antiperovskite tetramanganese nitride (space group Pm$\bar{3}$m) by HSE06 hybrid DFT -> single-crystal elastic constant C44 46.86 GPa, max. atomic spin moment m$_{s}$ 4.156 μ_B, Poisson's ratio (Voigt–Reuss–Hill average) 0.361, longitudinal acoustic velocity (polycrystalline average) 5.317 km/s, S-wave velocity of the polycrystalline material 2.480 km/s, elastic Debye temperature θ$_{D}$ 349.4 K; vs measured: ordered moment = 3.53 μB (antiperovskite, powder, for Mn, 300 K, corner site Mn(I), neutron diffraction)
Sb2As2Se3Te3 (space group R3m) by MACE-MPA-0+D3(BJ) (machine-learned potential) -> single-crystal elastic constant C44 21.66 GPa, Poisson's ratio (Voigt–Reuss–Hill average) 0.275
Sc$_{4}$AgZn$_{2}$In (space group R$\bar{3}$m) by PET-OMat-S (machine-learned potential) -> single-crystal elastic constant C44 28.32 GPa, Poisson's ratio (Voigt–Reuss–Hill average) 0.308, longitudinal acoustic velocity (polycrystalline average) 4.579 km/s, S-wave velocity of the polycrystalline material 2.414 km/s, elastic Debye temperature θ$_{D}$ 294.6 K
Nb4SiC2P (space group P-6m2) by PET-OMat-S (machine-learned potential) -> single-crystal elastic constant C44 162.7 GPa, Poisson's ratio (Voigt–Reuss–Hill average) 0.259, longitudinal acoustic velocity (polycrystalline average) 7.185 km/s, S-wave velocity of the polycrystalline material 4.100 km/s, elastic Debye temperature θ$_{D}$ 562.9 K